Simulation summary

compound	symmetry	case	method	remark	result	experimental value
CsAlSiO4	P1	-	RPBE	doubtful: it includes the strain energy of another functional's geometry	formation energy per atom -2.59 eV per atom	-
tetragonal PdMn₃N	P4̄m2	-	PBEsol	-	total magnetic moment per atom 0.00 μB/atom	-
GeBiSbTe₄	-	two-dimensional crystal	PBE	doubtful	EA 4.89 eV	-
Sn	P63/mmc	-	PBE	-	density ρ 5.408 g/cm³; mean nearest-neighbour distance 2.867 Å; lattice parameter along the a axis 4.688 Å; c-axis length 15.32 Å; mean bond length between the Sn site and its 4 nearest neighbours 2.871 Å	Sn (white, tetragonal, I41/amd): density 7.31 g/cm³ (298 K)
Ge2CO2	I-4m2	-	SevenNet-l3i5+D3(BJ) (machine-learned potential)	doubtful: it relaxed to a cell whose proportions differ from the given one's by over 8%	cell volume per atom 13.3 Å^3/atom	-
orthorhombic YGaN₂	Pmc2₁	-	SCAN	-	hole eff. mass (directional harmonic avg.) 1.239 m_e	-
orthorhombic In₂ClI	Amm2	-	GLLB-SC	-	hole eff. mass (directional harmonic avg.) 0.334 m_e	-
hexagonal Pd₂La	P6/mmm	-1% biaxial strain parallel to (0001)	PET-OMat-S (machine-learned potential)	-	strain energy per atom 2.389 meV/atom; half-trace of the in-plane stress tensor (compression negative) -1.751 GPa	-